Calculated properties

We ran RPBE//rev-vdW-DF2 on SiHOC(CF3)(CHC(CF3)(O)) on the (100) surface of rhodium (remark: the same calculation in rev-vdW-DF2 missed its lab check; some starts fell apart, so it may be short-lived) and found that its formation energy w.r.t. H2O(g), CH4(g), SiH4(g), HF(g) and H2(g) is 9.75 eV.